## Ti₈CN₇ (space group #65), +3% biaxial strain in the (001) plane, other dimensions held
GFN1-xTB (tight binding) results
E_strain: 27.76 meV per atom
mean biaxial stress (tension positive): 13.80 GPa

## NiPdPtFe (space group #47), -4.5% biaxial strain in the (010) plane
DFT-PBEsol results
remark: doubtful
E_strain: 56.72 meV per atom